DFT results

ωB97M-V//r²SCAN+rVV10 with a CCSD(T) cluster correction gives the reaction O-SiMe2(NMe2)* + N2O → O-SiMe(NMe2)(OMe)* + N2 (oxidant's insertion; following O-H* + SiMe2(NMe2)2 → O-SiMe2(NMe2)* + HNMe2; the grafted Si is bonded to one O of the surface) on OH-terminated α-cristobalite SiO₂(101), 4.9 single SiOH/nm² (1.63 nm² surface cell) (remark: not checked against measurements) an adsorption energy before reaction (negative if bound) of -0.28 eV, a reaction energy (from the separated reactants to the separated products) of -3.54 eV, a reaction energy (from the separated reactants to the adsorbed products, before desorption) of -3.71 eV and a desorption energy of the gaseous product of 0.17 eV.
rev-vdW-DF2//r²SCAN+rVV10 predicts that the reaction SnH4(g) → SnH3* + H* (dissociative adsorption) at two bonded surface atoms (bare Si and bare Si) on H/Si(110) surface, H-covered everywhere but the reaction site (1.25 nm² surface cell) (remark: not checked against measurements) has an adsorption energy before reaction (negative if bound) of -0.53 eV and a reaction energy (from the separated reactants to the product) of -2.45 eV.